Calculated properties

orthorhombic BaBiCuS3 (Cmcm, orthorhombic) by DFT-PBEsol (remark: doubtful) => directionally averaged hole effective mass (harmonic mean) 2.578 m_0
tetragonal Ba4H10Sn (I4/m, tetragonal) by DFT-PBEsol => directionally averaged hole effective mass (harmonic mean) 0.518 m_0
triclinic Rb2S4SeTe (P1, triclinic), uniaxial strain ∥ [001]: +2.4%, transverse dimensions constant by r2SCAN+D3(BJ)-ATM (remark: doubtful) => directionally averaged hole effective mass (harmonic mean) 1.286 m_0
cubic silver tetracyanoborate (AgBC4N4) (P-43m, cubic), under 1.5 GPa by GLLB-SC (remark: doubtful) => directionally averaged hole effective mass (harmonic mean) 4.240 m_0
BiSb3SeTe5, 2D form, uniaxial ΔL/L_0 = +4% along the in-plane direction orthogonal to a shortest lattice vector by DFT-r2SCAN => directionally averaged hole effective mass (harmonic mean) 0.387 m_0, elastic strain energy 7.345 meV per atom, uniaxial membrane stress (negative in compression) 1.649 N/m
monoclinic Al15Ge5La3O37 (Cc, monoclinic) by r2SCAN+D3(BJ) (remark: doubtful: the cell isn't fully relaxed) => directionally averaged hole effective mass (harmonic mean) 3.601 m_0
tetragonal Bi2Ca4O (I4/mmm, tetragonal), +1.5% isotropic strain within the (100) plane by AM05 => directionally averaged hole effective mass (harmonic mean) 0.167 m_0
orthorhombic CdHgMgTe4Zn (Pmm2, orthorhombic), uniaxial strain ∥ [010]: -1% by mBJ => directionally averaged hole effective mass (harmonic mean) 0.350 m_0
tetragonal Ca2O6TiZr (P4/mmm, tetragonal) by DFT-PBEsol (remark: doubtful) => directionally averaged hole effective mass (harmonic mean) 1.446 m_0
RuN3O3Br (P63mc) by HSE06+D3 (remark: doubtful) => directionally averaged hole effective mass (harmonic mean) 2.290 m_0
monoclinic Mg2SeTe (Cm, monoclinic), Cm-ordered by DFT-r2SCAN => directionally averaged hole effective mass (harmonic mean) 0.610 m_0, energy relative to the P3m1 ordering -3.656 meV per atom
rhombohedral In2O6PbSn (R-3, rhombohedral), under 6 GPa by DFT-HSE06 (remark: doubtful: two programs disagree under PBEsol) => directionally averaged hole effective mass (harmonic mean) 1.376 m_0
triclinic C26H8Br2F14N2O4 (P-1, triclinic), under 1 GPa by HSE06+D3 (remark: doubtful) => directionally averaged hole effective mass (harmonic mean) 4.760 m_0
hexagonal Ba3O3S4Ti2 (P63, hexagonal) by r2SCAN+rVV10 => directionally averaged hole effective mass (harmonic mean) 4.069 m_0
tetragonal NaO6ScSn2 (P4/mmm, tetragonal) by DFT-PBEsol => directionally averaged hole effective mass (harmonic mean) 1.473 m_0
C8H6I4 (P-1), at 1.5 GPa by DFT (LDA) => directionally averaged hole effective mass (harmonic mean) 0.942 m_0